Q: What does r²SCAN give for tetragonal Ir₂TiScCa (I4̄m2, no. 119)?
A: The quadrupole coupling size (Sc) is 14.8 MHz, the highest NQR line (Sc) is 3.17 MHz, the field gradient Vzz (Ti) is 2.27 ×10²¹ V/m², the field gradient's asymmetry (Ti) is 0.00, the quadrupole coupling size (Ti) is 13.6 MHz and the highest NQR line (Ti) is 2.90 MHz.

Task: estimate the r²SCAN result for tetragonal Zn₃NiCa₂Ge₄ (P4̄m2, no. 115).
Answer: quadrupole coupling size (Ni) 3.36 MHz and highest NQR line (Ni) 1.68 MHz

Task: estimate the r²SCAN result for monoclinic CrAlLa₂S₆ (P2₁/c, no. 14).
Answer: quadrupole coupling size (Al) 3.53 MHz, highest NQR line (Al) 1.00 MHz, field gradient Vzz (Cr) 2.27 ×10²¹ V/m², field gradient's asymmetry (Cr) 0.25, quadrupole coupling size (Cr) 8.22 MHz and highest NQR line (Cr) 4.15 MHz

Task: estimate the r2SCAN+rVV10 result for triclinic C₁₄H₁₈Cl₂N₂O₂ (P1̄, no. 2).
Answer: quadrupole coupling size (N) 1.30 MHz, highest NQR line (N) 1.05 MHz, field gradient Vzz (Cl) -2.51 ×10²¹ V/m², field gradient's asymmetry (Cl) 0.82, quadrupole coupling size (Cl) 4.96 MHz and highest NQR line (Cl) 2.74 MHz

Task: estimate the r2SCAN+U result for trigonal CoSrAsO₆ (P312, no. 149).
Answer: quadrupole coupling size (Co) 155 MHz, highest NQR line (Co) 33.2 MHz, field gradient Vzz (As) 0.79 ×10²¹ V/m², field gradient's asymmetry (As) 0.04, quadrupole coupling size (As) 5.94 MHz and highest NQR line (As) 2.97 MHz

Task: estimate the r2SCAN+U result for tetragonal Cu₂AsO₄ (I4₁/amd, no. 141).
Answer: quadrupole coupling size (As) 6.08 MHz, highest NQR line (As) 3.04 MHz, field gradient Vzz (O) 14.5 ×10²¹ V/m², field gradient's asymmetry (O) 0.31, quadrupole coupling size (O) 8.95 MHz and highest NQR line (O) 2.64 MHz

Task: estimate the r²SCAN result for monoclinic SrBiO₄B (P2₁/c, no. 14).
Answer: quadrupole coupling size (Bi) 596 MHz, highest NQR line (Bi) 98.8 MHz, field gradient Vzz (B) 3.09 ×10²¹ V/m², field gradient's asymmetry (B) 0.15, quadrupole coupling size (B) 3.04 MHz and highest NQR line (B) 1.52 MHz

Task: estimate the r²SCAN result for orthorhombic RuMnCr (Imma, no. 74).
Answer: quadrupole coupling size (Mn) 29.3 MHz, highest NQR line (Mn) 8.76 MHz, field gradient Vzz (Ru) -1.43 ×10²¹ V/m², field gradient's asymmetry (Ru) 0.89, quadrupole coupling size (Ru) 16.0 MHz and highest NQR line (Ru) 4.30 MHz

Q: What does r2SCAN+rVV10 give for orthorhombic germanium monosulfide (GeS) (Imm2, no. 44)?
A: The quadrupole coupling size (S) is 11.0 MHz and the highest NQR line (S) is 5.52 MHz.

Q: What does r²SCAN give for hexagonal CuPdLa₂Si₂ (P6̄m2, no. 187)?
A: The quadrupole coupling size (Pd) is 216 MHz, the highest NQR line (Pd) is 64.7 MHz, the field gradient Vzz (Cu) is 7.21 ×10²¹ V/m², the field gradient's asymmetry (Cu) is 0.00, the quadrupole coupling size (Cu) is 38.4 MHz and the highest NQR line (Cu) is 19.2 MHz.

Task: estimate the r²SCAN result for LaGdV2O8 (I-4m2).
Answer: quadrupole coupling size (Gd) 40.7 MHz and highest NQR line (Gd) 20.4 MHz

Q: What does r²SCAN give for HfZrGa2 (Amm2)?
A: The quadrupole coupling size (Zr) is 8.04 MHz and the highest NQR line (Zr) is 2.27 MHz.

Q: What does r²SCAN give for tetragonal ZnCo₅Ti₂B₂ (P4/mbm, no. 127)?
A: The quadrupole coupling size (Zn) is 3.48 MHz, the highest NQR line (Zn) is 1.04 MHz, the field gradient Vzz (B) is -0.28 ×10²¹ V/m², the field gradient's asymmetry (B) is 0.60, the quadrupole coupling size (B) is 0.270 MHz and the highest NQR line (B) is 0.143 MHz.

Q: What does r²SCAN give for hexagonal ZrK₂Si₃O₉ (P6₃/m, no. 176)?
A: The quadrupole coupling size (Zr) is 6.21 MHz, the highest NQR line (Zr) is 1.86 MHz, the field gradient Vzz (Si) is 3.18 ×10²¹ V/m² and the field gradient's asymmetry (Si) is 0.95.

Task: estimate the r²SCAN result for tetragonal In₃Au₄Ba₂Sb (P4̄m2, no. 115).
Answer: quadrupole coupling size (Sb) 201 MHz and highest NQR line (Sb) 60.2 MHz

Task: estimate the r²SCAN result for tetragonal Mg₃AsN (P4/mbm, no. 127).
Answer: quadrupole coupling size (N) 0.020 MHz and highest NQR line (N) 0.015 MHz

Q: What does r2SCAN+U give for rhombohedral Sc₄NiCaO₈ (R3m, no. 160)?
A: The quadrupole coupling size (Ni) is 1.75 MHz and the highest NQR line (Ni) is 0.873 MHz.

Task: estimate the r²SCAN result for tetragonal AlInMgO₄ (P4₁22, no. 91).
Answer: quadrupole coupling size (In) 117 MHz, highest NQR line (In) 19.3 MHz, field gradient Vzz (Al) -0.43 ×10²¹ V/m², field gradient's asymmetry (Al) 0.54, quadrupole coupling size (Al) 1.53 MHz and highest NQR line (Al) 0.437 MHz

Q: What does r2SCAN+rVV10 give for trigonal Ni₃SrBa (P3m1, no. 156)?
A: The quadrupole coupling size (Sr) is 35.9 MHz and the highest NQR line (Sr) is 5.98 MHz.

Task: estimate the r2SCAN+rVV10 result for orthorhombic potassium tetrabromoaluminate (KAlBr₄) (Pnna, no. 52).
Answer: quadrupole coupling size (Al) 1.43 MHz and highest NQR line (Al) 0.405 MHz

Q: What does r²SCAN give for orthorhombic Al₁₂CoMn (Amm2, no. 38)?
A: The quadrupole coupling size (Co) is 15.6 MHz and the highest NQR line (Co) is 3.04 MHz.

Q: What does r²SCAN give for TiTaMnRh (P4mm)?
A: The quadrupole coupling size (Ta) is 218 MHz, the highest NQR line (Ta) is 46.7 MHz, the field gradient Vzz (Mn) is 1.58 ×10²¹ V/m², the field gradient's asymmetry (Mn) is 0.00, the quadrupole coupling size (Mn) is 12.6 MHz and the highest NQR line (Mn) is 3.77 MHz.

Q: What does r²SCAN give for cubic Co₃HfB (Pm3̄m, no. 221)?
A: The quadrupole coupling size (Co) is 13.7 MHz, the highest NQR line (Co) is 2.82 MHz, the field gradient Vzz (B) is 0.14 ×10²¹ V/m², the field gradient's asymmetry (B) is 0.00, the quadrupole coupling size (B) is 0.134 MHz and the highest NQR line (B) is 0.067 MHz.

Q: What does r2SCAN+rVV10 give for C14H12ClNO2 (P-1)?
A: The quadrupole coupling size (Cl) is 68.4 MHz and the highest NQR line (Cl) is 34.3 MHz.